Relaxed structures from a DFT study of interstitial O at the Σ9 (221)[1-10] symmetric tilt grain boundary in fluorite CoSi2

They can include metastable forms and reference structures, such as a clean host or a free molecule. Learned potentials proposed many of the starting structures, and made any amorphous part.

A slab (84 Co, 1 O and 168 Si atoms), relaxed in r2SCAN with the first 42 atoms held:
253
Lattice="11.276 0 0 0 11.276 0 0 0 37.57" pbc="T T F"
Si 0.838 6.887 16.794
Si 4.597 6.887 16.794
Si 8.356 6.887 16.794
Si 2.748 1.218 16.913
Si 6.507 1.218 16.913
Si 10.266 1.218 16.913
Co 0.875 2.453 17.428
Co 4.633 2.453 17.428
Co 8.392 2.453 17.428
Si 2.754 3.601 17.701
Si 6.513 3.601 17.701
Si 10.271 3.601 17.701
Si 0.875 9.292 17.97
Si 4.634 9.292 17.97
Si 8.392 9.292 17.97
Co 2.731 10.625 18.199
Co 6.49 10.625 18.199
Co 10.249 10.625 18.199
Si 0.838 0.519 18.541
Si 4.596 0.519 18.541
Si 8.355 0.519 18.541
Si 1.045 6.157 19.025
Si 4.804 6.157 19.025
Si 8.562 6.157 19.025
Co 2.91 4.987 19.367
Co 6.669 4.987 19.367
Co 10.427 4.987 19.367
Si 1.008 3.654 19.596
Si 4.766 3.654 19.596
Si 8.525 3.654 19.596
Si 2.888 9.239 19.865
Si 6.646 9.239 19.865
Si 10.405 9.239 19.865
Co 1.008 8.091 20.138
Co 4.767 8.091 20.138
Co 8.525 8.091 20.138
Si 2.893 6.856 20.653
Si 6.652 6.856 20.653
Si 10.41 6.856 20.653
Si 1.044 1.249 20.772
Si 4.803 1.249 20.772
Si 8.562 1.249 20.772
Si 2.748 5.024 6.49
Si 6.506 5.024 6.49
Si 10.265 5.024 6.49
Co 0.867 6.327 6.802
Co 4.626 6.327 6.803
Co 8.385 6.327 6.802
Si 2.747 7.515 7.315
Si 6.506 7.515 7.315
Si 10.265 7.515 7.315
Si 0.867 1.932 7.373
Si 4.626 1.932 7.373
Si 8.385 1.932 7.373
Co 2.746 3.15 7.701
Co 6.505 3.15 7.701
Co 10.263 3.15 7.701
Si 0.867 4.425 8.097
Si 4.625 4.425 8.097
Si 8.384 4.425 8.097
Si 2.746 10.045 8.155
Si 6.505 10.045 8.155
Si 10.263 10.045 8.155
Co 0.866 11.248 8.526
Co 4.625 11.248 8.526
Co 8.383 11.248 8.526
Si 2.746 1.25 8.992
Si 6.504 1.25 8.992
Si 10.263 1.25 8.992
Si 0.868 6.908 9.006
Si 4.627 6.908 9.006
Si 8.386 6.908 9.006
Co 2.748 8.148 9.486
Co 6.506 8.148 9.486
Co 10.265 8.148 9.486
Si 2.745 3.778 9.894
Si 6.504 3.778 9.894
Si 10.263 3.778 9.894
Si 0.867 9.398 9.897
Si 4.625 9.398 9.897
Si 8.384 9.398 9.897
Co 0.865 5.031 10.329
Co 4.624 5.031 10.329
Co 8.383 5.031 10.329
Si 0.864 0.62 10.74
Si 4.622 0.619 10.74
Si 8.381 0.62 10.74
Si 2.744 6.264 10.802
Si 6.502 6.264 10.802
Si 10.261 6.264 10.802
Co 2.742 1.88 11.197
Co 6.5 1.88 11.197
Co 10.259 1.88 11.197
Si 0.861 3.137 11.65
Si 4.62 3.137 11.65
Si 8.379 3.137 11.65
Si 2.74 8.77 11.697
Si 6.499 8.77 11.697
Si 10.258 8.77 11.697
Co 0.862 10.029 12.105
Co 4.62 10.028 12.105
Co 8.379 10.029 12.105
Si 2.741 0.001 12.516
Si 6.499 0.001 12.517
Si 10.258 0.001 12.517
Si 0.86 5.641 12.553
Si 4.619 5.642 12.553
Si 8.377 5.641 12.553
Co 2.738 6.887 13.025
Co 6.497 6.887 13.025
Co 10.256 6.887 13.024
Si 2.738 2.519 13.409
Si 6.497 2.519 13.409
Si 10.255 2.519 13.409
Si 0.857 8.155 13.439
Si 4.616 8.155 13.439
Si 8.375 8.155 13.439
Co 0.857 3.771 13.883
Co 4.615 3.771 13.884
Co 8.374 3.771 13.884
Si 0.859 10.638 14.316
Si 4.618 10.638 14.316
Si 8.376 10.638 14.316
Si 2.734 5.017 14.363
Si 6.493 5.017 14.363
Si 10.251 5.016 14.363
Co 2.738 0.627 14.716
Co 6.497 0.627 14.717
Co 10.255 0.627 14.717
Si 0.858 1.861 15.166
Si 4.617 1.861 15.166
Si 8.375 1.861 15.167
Si 2.726 7.503 15.214
Si 6.485 7.503 15.214
Si 10.244 7.504 15.214
Co 0.851 8.763 15.686
Co 4.61 8.763 15.686
Co 8.369 8.763 15.686
Si 2.732 10.016 16.049
Si 6.491 10.016 16.049
Si 10.25 10.016 16.048
Si 0.854 4.339 16.058
Si 4.613 4.338 16.058
Si 8.372 4.339 16.058
Co 2.723 5.628 16.662
Co 6.48 5.628 16.663
Co 10.24 5.628 16.66
Co 2.921 11.269 20.892
Co 6.68 11.269 20.892
Co 10.438 11.269 20.909
Si 2.904 4.374 21.516
Si 6.672 4.376 21.517
Si 10.425 4.377 21.52
Si 1.031 9.977 21.501
Si 4.789 9.978 21.498
Si 8.549 9.978 21.499
Co 1.029 3.126 21.88
Co 4.791 3.126 21.872
Co 8.551 3.125 21.883
Si 2.916 1.868 22.349
Si 6.677 1.869 22.346
Si 10.435 1.866 22.373
Si 1.024 7.49 22.398
Si 4.785 7.487 22.395
Si 8.545 7.49 22.398
Co 2.899 6.253 22.85
Co 6.671 6.254 22.852
Co 10.424 6.256 22.852
Si 4.787 4.998 23.24
Si 2.915 10.66 23.196
Si 6.671 10.66 23.194
Si 10.432 10.666 23.213
Si 1.023 4.985 23.289
Si 8.55 4.986 23.289
Co 1.036 9.408 23.668
Co 4.795 9.403 23.663
Co 8.552 9.41 23.666
Si 1.033 2.52 24.125
Si 4.792 2.529 24.115
Si 8.56 2.524 24.131
Si 2.914 8.15 24.146
Si 6.676 8.15 24.149
Si 10.431 8.154 24.144
Co 2.917 1.263 24.538
Co 6.672 1.265 24.534
Co 10.436 1.267 24.586
Si 8.55 0.006 24.976
Si 2.882 5.621 25.049
Si 1.042 11.273 24.988
Si 4.796 11.274 24.982
Si 6.696 5.626 25.054
Si 10.432 5.627 25.052
Co 4.785 4.4 25.446
Co 1.007 4.344 25.523
Co 8.579 4.356 25.523
Si 2.911 3.12 25.907
Si 6.671 3.136 25.877
Si 1.041 8.756 25.892
Si 4.798 8.754 25.884
Si 8.557 8.764 25.892
Si 10.427 3.092 26.011
Co 2.921 7.503 26.356
Co 6.683 7.512 26.366
Co 10.433 7.513 26.35
Si 2.942 0.626 26.728
Si 6.658 0.642 26.741
Si 10.433 0.633 26.788
Si 1.035 6.259 26.827
Si 4.806 6.272 26.828
Si 8.56 6.259 26.845
Co 1.051 10.646 27.188
Co 4.802 10.638 27.198
Co 8.548 10.67 27.184
Si 4.75 3.804 27.591
Si 2.922 9.393 27.65
Si 6.691 9.409 27.643
Si 10.44 9.403 27.65
Si 1.012 3.76 27.73
Si 8.564 3.77 27.741
Co 6.618 2.558 28.096
Co 2.902 2.493 28.167
Si 1.095 1.212 28.383
Si 8.455 1.271 28.418
Co 10.428 2.424 28.438
Si 4.813 1.22 28.453
Si 2.935 6.929 28.575
Si 6.685 6.941 28.588
Si 10.441 6.93 28.567
Co 1.042 5.636 29.047
Co 4.806 5.641 29.058
Co 8.566 5.656 29.078
Si 10.439 4.478 29.426
Si 4.84 10.101 29.427
Si 8.612 10.133 29.421
Si 2.896 4.494 29.485
Si 6.712 4.468 29.498
Si 1.052 10.159 29.463
Co 4.758 3.159 29.798
Co 10.489 8.835 29.88
Co 2.906 8.851 29.883
Co 6.731 8.885 29.865
Si 1.06 7.565 30.165
Si 4.825 7.643 30.174
Si 8.592 7.627 30.189
Si 2.781 1.94 30.402
Si 6.732 1.975 30.4
Si 11.137 1.615 30.459
Co 8.788 0.911 30.555
Co 4.768 0.801 30.68
Si 6.764 10.862 30.973
Si 3.131 10.65 31.091
Si 10.392 10.665 31.084
O 1.288 2.155 31.189

A slab (84 Co and 168 Si atoms), relaxed in r2SCAN with the first 42 atoms held:
252
Lattice="11.276 0 0 0 11.276 0 0 0 37.57" pbc="T T F"
Si 0.838 6.887 16.794
Si 4.597 6.887 16.794
Si 8.356 6.887 16.794
Si 2.748 1.218 16.913
Si 6.507 1.218 16.913
Si 10.266 1.218 16.913
Co 0.875 2.453 17.428
Co 4.633 2.453 17.428
Co 8.392 2.453 17.428
Si 2.754 3.601 17.701
Si 6.513 3.601 17.701
Si 10.271 3.601 17.701
Si 0.875 9.292 17.97
Si 4.634 9.292 17.97
Si 8.392 9.292 17.97
Co 2.731 10.625 18.199
Co 6.49 10.625 18.199
Co 10.249 10.625 18.199
Si 0.838 0.519 18.541
Si 4.596 0.519 18.541
Si 8.355 0.519 18.541
Si 1.045 6.157 19.025
Si 4.804 6.157 19.025
Si 8.562 6.157 19.025
Co 2.91 4.987 19.367
Co 6.669 4.987 19.367
Co 10.427 4.987 19.367
Si 1.008 3.654 19.596
Si 4.766 3.654 19.596
Si 8.525 3.654 19.596
Si 2.888 9.239 19.865
Si 6.646 9.239 19.865
Si 10.405 9.239 19.865
Co 1.008 8.091 20.138
Co 4.767 8.091 20.138
Co 8.525 8.091 20.138
Si 2.893 6.856 20.653
Si 6.652 6.856 20.653
Si 10.41 6.856 20.653
Si 1.044 1.249 20.772
Si 4.803 1.249 20.772
Si 8.562 1.249 20.772
Si 2.748 5.023 6.49
Si 6.506 5.023 6.49
Si 10.265 5.023 6.49
Co 0.868 6.327 6.802
Co 4.626 6.327 6.802
Co 8.385 6.327 6.802
Si 2.747 7.514 7.315
Si 6.506 7.514 7.315
Si 10.265 7.514 7.315
Si 0.867 1.931 7.373
Si 4.626 1.931 7.374
Si 8.385 1.931 7.374
Co 2.746 3.149 7.701
Co 6.505 3.149 7.701
Co 10.263 3.149 7.701
Si 0.867 4.425 8.097
Si 4.625 4.425 8.097
Si 8.384 4.425 8.097
Si 2.746 10.045 8.155
Si 6.505 10.045 8.155
Si 10.263 10.045 8.155
Co 0.866 11.248 8.526
Co 4.625 11.248 8.526
Co 8.383 11.248 8.526
Si 2.746 1.25 8.992
Si 6.504 1.25 8.992
Si 10.263 1.25 8.992
Si 0.869 6.908 9.006
Si 4.627 6.908 9.006
Si 8.386 6.908 9.006
Co 2.748 8.148 9.486
Co 6.506 8.147 9.486
Co 10.265 8.147 9.486
Si 2.745 3.778 9.894
Si 6.504 3.778 9.894
Si 10.263 3.777 9.894
Si 0.867 9.398 9.897
Si 4.625 9.398 9.897
Si 8.384 9.398 9.897
Co 0.865 5.031 10.329
Co 4.624 5.031 10.329
Co 8.383 5.031 10.329
Si 0.864 0.62 10.74
Si 4.622 0.619 10.74
Si 8.381 0.62 10.74
Si 2.744 6.264 10.802
Si 6.502 6.264 10.802
Si 10.261 6.264 10.802
Co 2.742 1.88 11.197
Co 6.5 1.88 11.197
Co 10.259 1.88 11.197
Si 0.861 3.137 11.651
Si 4.62 3.137 11.651
Si 8.379 3.137 11.651
Si 2.74 8.77 11.697
Si 6.499 8.77 11.697
Si 10.258 8.77 11.696
Co 0.862 10.029 12.104
Co 4.62 10.028 12.105
Co 8.379 10.029 12.104
Si 2.741 0.001 12.516
Si 6.499 0.001 12.517
Si 10.258 0.001 12.517
Si 0.86 5.641 12.553
Si 4.619 5.641 12.553
Si 8.377 5.641 12.553
Co 2.738 6.887 13.025
Co 6.497 6.887 13.025
Co 10.256 6.887 13.024
Si 2.738 2.519 13.409
Si 6.497 2.519 13.409
Si 10.255 2.519 13.409
Si 0.857 8.155 13.439
Si 4.616 8.155 13.439
Si 8.375 8.155 13.439
Co 0.857 3.771 13.884
Co 4.615 3.771 13.884
Co 8.374 3.771 13.884
Si 0.859 10.637 14.316
Si 4.617 10.637 14.316
Si 8.376 10.637 14.316
Si 2.734 5.017 14.364
Si 6.493 5.017 14.364
Si 10.251 5.016 14.363
Co 2.738 0.627 14.716
Co 6.497 0.627 14.717
Co 10.255 0.627 14.717
Si 0.858 1.861 15.167
Si 4.617 1.861 15.166
Si 8.375 1.861 15.167
Si 2.726 7.503 15.214
Si 6.485 7.503 15.214
Si 10.244 7.503 15.214
Co 0.851 8.763 15.686
Co 4.61 8.763 15.686
Co 8.369 8.763 15.686
Si 2.732 10.016 16.049
Si 6.491 10.016 16.049
Si 10.25 10.016 16.048
Si 0.854 4.339 16.058
Si 4.613 4.338 16.058
Si 8.371 4.339 16.058
Co 2.723 5.628 16.664
Co 6.48 5.628 16.663
Co 10.24 5.628 16.661
Co 2.921 11.268 20.89
Co 6.68 11.268 20.894
Co 10.438 11.267 20.91
Si 2.905 4.374 21.516
Si 6.673 4.376 21.517
Si 10.425 4.378 21.521
Si 1.031 9.977 21.503
Si 4.789 9.978 21.5
Si 8.549 9.977 21.503
Co 1.029 3.127 21.88
Co 4.792 3.126 21.87
Co 8.552 3.125 21.885
Si 2.917 1.867 22.343
Si 6.678 1.868 22.348
Si 10.435 1.864 22.373
Si 1.023 7.492 22.398
Si 4.787 7.489 22.395
Si 8.545 7.494 22.4
Co 2.902 6.256 22.847
Co 6.673 6.256 22.852
Co 10.421 6.259 22.852
Si 4.788 5.001 23.231
Si 2.916 10.658 23.195
Si 6.672 10.659 23.196
Si 10.431 10.665 23.214
Si 1.023 4.99 23.28
Si 8.551 4.986 23.29
Co 1.036 9.408 23.672
Co 4.796 9.402 23.667
Co 8.552 9.41 23.673
Si 1.031 2.519 24.126
Si 4.795 2.528 24.111
Si 8.562 2.522 24.135
Si 2.913 8.15 24.151
Si 6.676 8.148 24.155
Si 10.43 8.154 24.152
Co 2.917 1.262 24.528
Co 6.674 1.262 24.536
Co 10.437 1.265 24.586
Si 4.798 -0.001 24.982
Si 8.551 0.008 24.986
Si 2.884 5.625 25.044
Si 1.043 11.274 24.993
Si 6.703 5.627 25.053
Si 10.429 5.63 25.054
Co 4.793 4.407 25.433
Co 1.007 4.355 25.507
Co 8.581 4.356 25.526
Si 2.914 3.13 25.88
Si 6.674 3.134 25.876
Si 4.797 8.748 25.887
Si 1.038 8.761 25.897
Si 8.554 8.764 25.9
Si 10.432 3.091 26.017
Co 2.916 7.499 26.363
Co 6.682 7.505 26.374
Co 10.43 7.513 26.359
Si 2.945 0.625 26.717
Si 6.663 0.643 26.75
Si 10.435 0.628 26.79
Si 1.029 6.257 26.832
Si 4.8 6.27 26.831
Si 8.56 6.254 26.855
Co 4.801 10.634 27.198
Co 1.059 10.651 27.202
Co 8.549 10.672 27.198
Si 4.765 3.812 27.576
Si 6.687 9.406 27.649
Si 1.024 3.761 27.707
Si 8.57 3.758 27.747
Si 2.925 9.387 27.652
Si 10.438 9.406 27.653
Co 2.933 2.514 28.107
Co 6.62 2.553 28.095
Si 1.116 1.238 28.387
Si 4.8 1.217 28.449
Co 10.45 2.424 28.397
Si 8.476 1.28 28.454
Si 2.922 6.919 28.582
Si 6.67 6.924 28.596
Si 10.428 6.924 28.577
Co 1.03 5.625 29.055
Co 4.784 5.625 29.063
Co 8.56 5.644 29.092
Si 10.435 4.448 29.429
Si 1.038 10.117 29.436
Si 4.815 10.091 29.425
Si 8.573 10.111 29.427
Si 2.871 4.457 29.503
Si 6.699 4.464 29.496
Co 4.764 3.15 29.777
Co 2.884 8.846 29.89
Co 10.474 8.843 29.886
Co 6.699 8.865 29.867
Si 1.04 7.557 30.171
Si 4.8 7.626 30.18
Si 8.578 7.623 30.2
Si 2.706 1.898 30.334
Si 6.68 1.96 30.389
Si 0.057 1.634 30.493
Co 8.648 0.827 30.602
Co 4.724 0.79 30.669
Si 10.398 10.728 31.028
Si 6.71 10.838 30.984
Si 3.1 10.643 31.108
